{"compound": "bare Ru(0001)", "system": "reaction HfCl4 → HfCl3* + Cl* at a full inhibitor layer of isopropanol (bound by iPrOH → C3H7O* + ½ H2; 3.8 per nm²), 1.57 nm² cell, gas at 10 Pa", "method": "transition-state theory on rev-vdW-DF2//r²SCAN+rVV10", "remark": "not checked against measurements; from a constrained structure, not a true saddle; the inhibitors move aside, over an unknown barrier; the top may be a constrained point on the way into the layer; with estimated vibrations", "Arrhenius activation energy of the surface reaction starting from the adsorbed state at 250 °C [eV]": 0.38, "log10(k_−1/s⁻¹) for the reverse step at 250 °C": -1.6}
{"compound": "TiN(100) (clean surface)", "system": "reaction MoCl5 → MoCl4* + Cl* at a full inhibitor layer of octylphosphonic acid (bound by OctPO3H2 → PC8H18O3* + ½ H2; 5.0 per nm²), supercell area 1.78 nm², p_gas = 10 Pa", "method": "transition-state theory on optB88-vdW//r²SCAN+rVV10", "remark": "not checked against measurements; an unconfirmed saddle; the adsorbed precursor is ionized, so this holds only at about one per cell; with estimated vibrations", "Arrhenius activation energy of the surface reaction starting from the adsorbed state at 400 °C [eV]": 1.16, "log10 of the rate constant from the adsorbed state in s⁻¹ at 400 °C": 2.1, "log10 of the site-normalized forward reaction rate in s⁻¹ at 400 °C, treating the reaction as irreversible": -3.4}
{"compound": "a-SiO₂ slab with 4.1 surface OH per nm²", "system": "reaction C4H11O2Si* + H2 → C4H12O2Si + H* at a full inhibitor layer of butyltrihydroxysilane (bound by Si(nBu)(OH)3 + H* → SiC4H11O2* + H2O; 2.8 per nm²), supercell area 1.45 nm², p_gas = 10 Pa", "method": "transition-state theory on r²SCAN+rVV10", "remark": "this method missed its lab check on layers' densities and losses; one patch of a glass that a learned potential made; the slab has a lower form", "Arrhenius activation energy of the surface reaction starting from the adsorbed state at 250 °C [eV]": 2.61, "log10(A / s⁻¹) for the reaction from the adsorbed state at 250 °C": 10.3, "log10 of the rate constant from the adsorbed state in s⁻¹ at 250 °C": -14.8, "log10(k_−1/s⁻¹) for the reverse step at 250 °C": -3.3, "Arrhenius desorption energy E_des of the gaseous product, T = 250 °C [eV]": 1.26, "log10 of the product desorption prefactor in s⁻¹ (250 °C)": 19.5}
{"compound": "Si(100)-(2×1), with one H on each dimer atom, carrying the product of Mo(PhEt)2 → Mo(PhEt)* + PhEt (with further changes of bonds)", "system": "reaction MoH2(PhEt)* + H2 → MoH2(H2)* + PhEt, supercell area 1.18 nm², p_gas = 10 Pa", "method": "transition-state theory on HSE06-D3(BJ)//r²SCAN+rVV10", "remark": "not checked against measurements; a lower path may exist; the precursor's own reaction is doubtful; the products lie above the transition state", "Arrhenius activation energy of the surface reaction starting from the adsorbed state at 250 °C [eV]": 1.78, "log10 of the rate constant from the adsorbed state in s⁻¹ at 250 °C": -5.8, "log10 of the reactive uptake coefficient at 250 °C": -24.1}